NbMoSe₄ (P6̄m2), neutral niobium on the molybdenum site (Nb(Mo)), 24-atom supercell by r2SCAN+rVV10 (remark: doubtful) → average DOS within approximately ±0.4 eV of the Fermi level 0.507 states/eV per atom